Simulation summary

With HSE06 on r2SCAN geometries, we obtain for a hydroxyl's H at interstitial H (charge -1; with two electrons trapped on metals) in amorphous In-Zn mixed oxide with a molar In-to-Zn ratio of 1:5 (remark: such values missed their lab check, which had only other elements; a learned potential made the glass; most sites may ionize in a larger cell; some sites include a lasting rearrangement of the glass; most sites are probably less stable than at charge +1) an average absolute value of C_Q(²H) across 8 sites of 0.223 MHz, a magnitude of the ²H NQCC C_Q, lowest of 8 sites of 0.145 MHz, a maximum magnitude of the ²H quadrupolar coupling constant C_Q over 8 sites of 0.302 MHz, a 1σ spread in the magnitude of C_Q(²H) across 8 sites of 0.061 MHz, a magnitude of the ²H NQCC C_Q, 3-site average for O–H groups bound through O to 1 In and 2 Zn of 0.231 MHz and a size of the quadrupole coupling C_Q of ²H (mean over the 3 sites where its O is bonded to 3 Zn) of 0.196 MHz.